Calculated properties

gaseous ZnEtF (name: ethylfluorozinc) was studied in binary-encounter-Bethe (BEB) theory on G0W0 levels//ωB97X-D3(BJ) (remark: not checked against measurements), where its electron energy at the ionization cross section maximum equals 92 eV.
Within HSE06, the V(Ga)–Se(As) complex in cubic gallium(III) arsenide (ground-state structure at each charge state q) (remark: the spin is unsure; it may have changed its form) is found to have an Ev-referenced 0/-1 charge-state transition energy at -2% biaxial strain in the (001) plane, most favourable orientation of 0.145 eV.
An O atom (bonded to 1 Ga and 3 Zn at 1.93 to 2.05 Å) in amorphous oxide of Ga and Zn in the atomic ratio 1:5 (quenched sample no. 3, free of defects) was studied in r2SCAN with semicore states (remark: such values missed their lab check; a learned potential made the glass), where its ¹⁷O NMR quadrupolar coupling parameter C_Q equals -2.31 MHz.
wet-chemical scission of the organosilicate low-k model compound Si(OSiH3)(CH3)2–OSiH3 at its Si–O bond by HF combined with H3PO4 in aqueous medium (associative reaction path, 1 M etchant as a preformed complex, 3 added explicit waters) was studied in ωB97M-V/C-PCM//B3LYP-D4 (remark: this method missed its lab check; the change with temperature is unreliable), where its log10 of the per-bond transition state theory rate in s⁻¹ at 80 °C with 1 M preformed etchant complex equals -2.7 and its log10 of the per-bond transition state theory rate in s⁻¹ at 160 °C with 1 M preformed etchant complex equals -1.8.
Within PBEsol on r2SCAN geometries, interstitial Os diffusion in zirconium monocarbide (ZrC) (Fm-3m) (remark: not checked against measurements) is found to have a barrier to long-range 3D migration of 0.82 eV and a transition-state solution energy of Os, highest saddle, vs. elemental bulk Os of 9.29 eV.
The In(Ge)–Ga(Ge) complex in diamond-cubic germanium (spin magnetic moments of 0 and 1 μB in charge states 0 and -1, respectively) was studied in HISS + one-dimensional multiphonon theory with HSE06 coupling (remark: the pair isn't bound at some charges; from an extrapolated curve; other routes probably dominate; such values missed their lab check badly, and real capture can be far faster), where its electron trapping cross-section at room temperature, direct multiphonon mechanism, trap charge 0 before capture equals 5.2e-19 cm².
The Si(Hf)–Al(Hf) complex in ferroelectric orthorhombic hafnium dioxide (charge 0, spin 1/2, about C1 symmetry, nucleus: Al with 5 O at 1.86 to 1.95 Å, part of the defect, 1.95 Å from the atom with the most spin) was studied in PBEsol on HSE06 geometries (remark: a lower, rearranged state exists; the electron may be partly the host's own; the isotropic part lacks core polarization), where its isotropic ²⁷Al HFCC equals -22.5 MHz and its b(²⁷Al) = (A∥ − A_iso)/2 equals 0.64 MHz.
Within RPBE on r2SCAN geometries, vacancy-mediated migration of Sb in ruthenium aluminide (RuAl) (Pm-3m) (starting from an Sb_Ru–V_Ru pair, whose minimum-energy arrangement puts Sb on the Al sublattice) (remark: not checked against measurements; an upper bound; activation energies built on it missed their lab check) is found to have a barrier to long-range 3D migration of 2.63 eV and a maximum saddle-point energy of the dopant-moving jumps, with the lowest dopant–vacancy pair as zero of 1.74 eV.
Within harmonic transition-state theory on optB88-vdW//rev-vdW-DF2, the reaction TaI5* → TaI4* + I* on Al-terminated Al3Ta(110) precovered with 5.0 C2H5 per nm² (1.4 nm² cell) (remark: the same calculation in rev-vdW-DF2 missed its lab check on clean surfaces' barriers; the layer rearranges into a higher form than its reference, and a lower one may exist; may be too fast, as any rise to the separated fragments isn't counted) is found to have a log10(kf/s⁻¹) at 200 °C of 8.4, a log10(kf/s⁻¹) at 300 °C of 9.2 and a log10(kf/s⁻¹) at 400 °C of 9.7.
antipolar orthorhombic (Pbca) HfO2 doped with 6.25 cat.% Ti (lattice-matched to the polar phase's (001) plane under 0% biaxial strain, own minimum-energy orientation, cation disorder from a single Hf30Ti2O64 SQS) was studied in r2SCAN (remark: not checked against measurements), where its relative energy with respect to the ferroelectric Pca2_1 film equals -10.0 meV per formula unit.
A Ga atom (bonded to 5 O; 3.19 Å from the defect) at interstitial H (charge -1; as H on metal; nearest metals Ga at 1.5 Å, Zn at 2.3 Å, Ga at 3.1 Å, Ga at 3.2 Å and Ga at 3.2 Å) in amorphous In-Ga-Zn oxide (In:Ga:Zn = 1:2:1) was studied in r2SCAN (remark: not checked against measurements; a learned potential made the glass; usually not the lowest form at this charge; without the cell's charged background, about 0.2 eV higher per unit of positive charge; with the core hole its sign may differ), where its initial-state contribution to the Ga 1s binding energy shift from the average over Ga atoms in the defect-free film equals 0.10 eV and its ΔEB(Ga 1s, initial state) with respect to the same site in the defect-free cell equals 0.28 eV.
Within r2SCAN with HSE06 band edges, interstitial Cl in Zn4SeS3 (P-43m) (an ordered alloy) (remark: a lower state may be missing) is found to have a zero-phonon line for electron capture in charge state 0 of 1.64 eV, a dFC (electron capture, initial charge state 0) of 1.16 eV, a ⟨ħω⟩ (e⁻ capture, initial q = 0) of 28 meV and a classical electron capture barrier for charge state 0 of 0.05 eV.
A C atom (bonded to 3 H and C; one of 3 alike) of intact adsorbed AlEt3 on structurally distorted (100)-oriented cubic TaN with a bare surface (surface concentration Γ = 0.65 nm⁻²) was studied in PBEsol ΔSCF on r2SCAN+rVV10 geometries (remark: not checked against measurements; the thin slab distorts; the surface is metastable, as it has a lower form; the slab is probably too thin, so it may be 0.4 eV off), where its core-level C 1s binding-energy shift (relative to C bonded to 3 H and C in gaseous AlEt3, after adding the adsorbate-free surface's work function) equals -1.45 eV.
Vacancy-mediated migration of Zn in dinickel silicide (Ni2Si) (Pnma) (substitutional on the Ni site, paired with a Ni vacancy, b < a < c setting) was studied in RPBE on r2SCAN geometries (remark: not checked against measurements; activation energies built on it missed their lab check), where its diffusion barrier along [010] equals 1.01 eV, its upper bound on the 3D migration barrier equals 1.25 eV and its maximum saddle-point energy of the dopant-moving jumps, with the lowest dopant–vacancy pair as zero equals 1.00 eV.
Within G0W0@ωB97X-D3(BJ)//ωB97X-D3(BJ), gaseous Hf(OiPr)4 (name: tetraisopropoxohafnium) (remark: not checked against measurements) is found to have an IE of occupied level 1, numbered from the top with degenerate levels merged of 9.7 eV, an IE of occupied level 2, numbered from the top with degenerate levels merged of 10.2 eV, an IE of occupied level 3, numbered from the top with degenerate levels merged of 10.4 eV, an IE of occupied level 4, numbered from the top with degenerate levels merged of 10.7 eV, an IE of occupied level 5, numbered from the top with degenerate levels merged of 12.6 eV and an IE of occupied level 6, numbered from the top with degenerate levels merged of 12.8 eV.
Within r2SCAN, an O atom (bonded to 1 In and 2 Ga; 2.77 Å from the defect) at an O vacancy holding one H (charge -1; as H on metal; the missing O was bonded to 2 In and 2 Ga; nearest metals Ga at 2.3 Å, In at 2.3 Å, Ga at 2.5 Å, In at 2.7 Å and Ga at 2.8 Å) in amorphous oxide of In and Ga in the atomic ratio 1:1 (remark: not checked against measurements; a learned potential made the glass; it may ionize in a larger cell; metals trap two of the electrons, and in HSE06 such forms are almost never as stable as charge +1; without the cell's charged background, about 0.2 eV higher per unit of positive charge; with the core hole its sign may differ) is found to have an initial-state contribution to the O 1s binding energy shift from the average over O atoms in the defect-free film of -0.22 eV and a ΔEB(O 1s, initial state) with respect to the same site in the defect-free cell of -0.30 eV.
An In atom (with a share of the trapped electrons; neighbours O at 2.07, 2.14 and 2.22 Å; nearest metal Zn at 2.58 Å; 1.84 Å from the defect) at an O vacancy (charge 0; the missing O was bonded to 3 In and 1 Zn; nearest metals Zn at 1.8 Å, In at 1.8 Å, In at 2.5 Å, In at 2.7 Å and Zn at 3.8 Å) in amorphous In-Zn oxide (In:Zn = 2:1) was studied in LAK on r2SCAN geometries (remark: such values missed their lab check, which had only other elements; a learned potential made the glass; the sign means little, as η is near 1), where its quadrupole coupling constant C_Q of ¹¹⁵In equals 304 MHz and its quadrupolar asymmetry parameter ηQ equals 0.98.
One impact of a neutral 25 eV H atom on rearranged form of bare β-Si3N4(0001) (incident along the normal, aimed at a point 0.1 Å from the highest Si atom, on a line that passes 0.10 Å from Si 0.6 Å below the top and 1.66 Å from N at the top, slab at 0 K, depths below the host's highest atom, negative above it) was studied in r2SCAN molecular dynamics (remark: the pseudopotentials make the closest collision's repulsion too low; one trajectory, not a mean), where its ΔE_pot(t = 5.7 fs) equals 0.29 eV, its ΔE_pot(t = 6.6 fs) equals 0.16 eV, its ΔE_pot(t = 7.6 fs) equals 0.32 eV, its ΔE_pot(t = 8.6 fs) equals 0.53 eV and its ΔE_pot(t = 49.7 fs) equals 1.29 eV.
The point defect C(La) in hexagonal lanthanum(III) oxide (P-3m1) (net spin moment: 3 μB for charge +4, 2 μB for charge +3, metastable defect configuration for charge +3) was studied in HSE06 + one-dimensional multiphonon theory (remark: it has rearranged away from the named sites; the same atoms are lower as another defect; the spin is unsure; the host also self-traps holes; the repulsion is overstated; such values missed their lab check badly, and real capture can be far faster), where its direct nonradiative multiphonon hole capture cross section at room temperature, initial charge state +3 equals 1.5e-21 cm², its direct nonradiative multiphonon hole capture cross section at T = 150 K, initial charge state +3 equals 8.4e-24 cm², its direct nonradiative multiphonon hole capture cross section at T = 450 K, initial charge state +3 equals 1.7e-20 cm², its hole capture coefficient Cp at room temperature by direct multiphonon capture, initial charge state +3 equals 1.2e-14 cm³/s and its apparent activation energy Eσ for hole capture at charge +3, from the cross-section near 300 K equals 0.17 eV.
Within HSE06 on r2SCAN geometries, an In atom (bonded to 5 O; 3.15 Å from the defect) at interstitial H (charge -1; as H on metal; nearest metals Ga at 1.6 Å, In at 2.8 Å, In at 3.1 Å, In at 3.3 Å and Ga at 3.3 Å) in amorphous In-Ga-Zn oxide (In:Ga:Zn = 4:1:1) (remark: such values missed their lab check, which had only other elements; a learned potential made the glass; usually not the lowest form at this charge; the sign means little, as η is near 1) is found to have a quadrupole coupling constant C_Q of ¹¹⁵In of -183 MHz.
An O atom (bonded to 2 In and 1 Zn; 3.57 Å from the defect) at an O vacancy holding one H (charge -1; as H on metal; the missing O was bonded to 1 In, 2 Ga and 1 Zn; nearest metals Ga at 1.8 Å, Ga at 2.2 Å, In at 2.5 Å, Ga at 3.0 Å and Zn at 3.2 Å) in non-crystalline In–Ga–Zn oxide with [In]:[Ga]:[Zn] = 3:2:1 was studied in HSE06 on r2SCAN geometries (remark: such values missed their lab check; a learned potential made the glass; it may ionize in a larger cell; metals trap two of the electrons, and in HSE06 such forms are almost never as stable as charge +1; includes a lasting rearrangement of the glass), where its ¹⁷O NMR quadrupolar coupling parameter C_Q equals 5.02 MHz.
An O atom (bonded to 4 Zn; 3.02 Å from the defect) at an O vacancy (charge 0; the missing O was bonded to 2 In and 1 Zn; nearest metals In at 2.0 Å, In at 2.1 Å, Zn at 2.6 Å, Zn at 2.8 Å and Zn at 3.4 Å) in amorphous oxide of In and Zn in the atomic ratio 1:3 was studied in LAK on r2SCAN geometries (remark: such values missed their lab check; a learned potential made the glass; it may ionize in a larger cell; the sign means little, as η is near 1), where its ¹⁷O NMR quadrupolar coupling parameter C_Q equals 1.59 MHz.
The Mg(Ga)–C(O) complex in monoclinic gallia (charge +2, spin 1/2, on the O site with 3 Ga at a mean 1.91 Å and the Ga site with 6 O at a mean 2.00 Å, about C1 symmetry, nucleus: O with 1 C at 1.40 Å and 2 Ga at 1.95 to 2.05 Å, 1.4 Å from the atom with the most spin) was studied in HSE06, where its principal component of A(¹⁷O) with the smallest absolute value equals -6.23 MHz, its principal component of A(¹⁷O) with the second-largest magnitude equals -8.72 MHz, its principal component of A(¹⁷O) with the largest absolute value equals -58.5 MHz and its core spin-polarisation contribution to A_iso(¹⁷O) equals 11.8 MHz.
The 13 O atoms (those within 4 Å of the defect) at an O vacancy (charge +2; the missing O was bonded to 4 In; nearest metals In at 2.2 Å, In at 2.4 Å, In at 2.7 Å, In at 2.7 Å and In at 3.3 Å) in amorphous In-Ga oxide (In:Ga = 3:1) was studied in r2SCAN (remark: not checked against measurements; a learned potential made the glass; includes a lasting rearrangement of the glass; without the cell's charged background, about 0.2 eV higher per unit of positive charge), where its mean O 1s ΔBE (initial state, same atoms, defective minus defect-free) equals 0.04 eV.